Compound; Case; Functional; Bader charge of O (one atom 3.0 Å from the defect's centre) [e]; Bader charge of O (one atom 3.1 Å from the defect's centre, the lower in value of 2 sorts there) [e]; Bader charge of O (mean over 2 atoms 3.1 Å from the defect's centre, the higher in value of 2 sorts there) [e]; Bader charge of O (one atom 3.3 Å from the defect's centre) [e]; Bader charge of O (one atom 3.5 Å from the defect's centre) [e]; Bader charge of O (mean over 2 atoms 3.9 Å from the defect's centre) [e]
baddeleyite-type HfO2; Al–Y defect pair (Al_Hf–Y_Hf), charge -2; r2SCAN meta-GGA; -1.36; -1.42; -1.31; -1.30; -1.43; -1.39